Calculated properties

Calculations on a surface Ir atom (bonded to 9 Ir, and to C of the adsorbate; 1.1 Å below the adsorbate-free surface's top heavy atom) beside intact adsorbed CoCp(CO)2 on Ir(111), with a quarter layer of O in fcc hollows (2×2) (coverage 0.98 per nm²) with RPBE ΔSCF on r2SCAN+rVV10 geometries (remark: its lab check passed, but had no case like this; at best metastable, as a reacted form is lower; a bond of the surface opens) yield a core-level Ir 4f7/2 binding-energy shift (relative to the substrate's own line) of 0.13 eV.